Calculations on the (0001) surface of HgCdTeS (space group R3m) (ending in half a plane of Hg over Te) with r2SCAN+rVV10 yield a work function of 5.40 eV.
With DFT-r2SCAN, we obtain for the (110) surface of TmNi4Au (space group F-43m) (ending in half a plane of Ni over TmNi2Au) a work function of 3.91 eV.
With DFT-r2SCAN, we obtain for the (1 0 -1) face of barium gallium oxide (Ba6Ga2O) (space group P21/c) (Ba termination above Ba and Ba) a work function of 2.06 eV.
With DFT-r2SCAN, we obtain for a (0001)-oriented NSi3Zr5 surface (space group P63/mcm) (a half-occupied layer of Zr2N termination above Zr3Si3) a work function of 3.24 eV.
With DFT-r2SCAN, we obtain for the (331) surface of ZrIr2 (space group Fd-3m) (ending in half a plane of Ir over Zr) a work function of 3.98 eV.
Calculations on the (1 0 0) face of ruthenium silicide (Ru3Si) (space group P4/mmm) (Si (out of RuSi) termination above 2 Ru) with DFT-r2SCAN yield a work function of 4.64 eV.
With r2SCAN+rVV10, we obtain for a (0001)-oriented niobium diselenide surface (space group P63/mmc) (Se termination above Nb) a work function of 5.66 eV.
With DFT-r2SCAN, we obtain for the (101) surface of MgTaIr2 (space group I4/mmm) (ending in Ir over Ta) a work function of 4.96 eV.
With DFT-r2SCAN, we obtain for a (0 0 1)-oriented intermetallic Co6GaAl5 surface (space group Cmmm) (a half-occupied layer of GaAl2 termination above 3 Co) a work function of 4.37 eV.
With DFT-r2SCAN, we obtain for a (0 0 1)-oriented BiCaFeLaO6 surface (space group Pc) (O termination above CaLa) a work function of 2.67 eV.
With DFT-r2SCAN, we obtain for a (2 1 0)-oriented copper manganese arsenide surface (space group Pnma) (As termination above Mn) a work function of 4.35 eV.
Calculations on the (100) surface of ZrCoIrIn (space group F-43m) (ending in ZrIn over CoIr) with DFT-r2SCAN yield a work function of 3.83 eV.